Formula  Case  Method  Remark  Result
Si(100)-(2×1), with one H on each dimer atom  reaction Si-H* + Si(nPr)(OMe)3 → Si-Si(nPr)(OMe)2* + MeOH (ligand exchange on a hydrogen-ended surface), 1.18 nm² cell  rev-vdW-DF2//r²SCAN+rVV10  not checked against measurements  activation barrier from the adsorbed state 1.81 eV; TS energy vs. separated reactants 1.30 eV; reverse activation energy from the adsorbed products 1.11 eV; overall activation energy, largest rise from any state to a later one, with desorption included 1.81 eV
bare siloxane-terminated α-quartz SiO<sub>2</sub>(0001)  reaction H2O → OH* + H* (dissociative adsorption), A<sub>cell</sub> = 1.44 nm²  rev-vdW-DF2//r²SCAN+rVV10  r2SCAN+rVV10 missed its lab check on barriers; may be largely strain; the products lie above the transition state; the saddle covers only part of the step  E<sub>a</sub> (from the adsorbed state) 1.52 eV; energy of the transition state with respect to the infinitely separated reactants 1.34 eV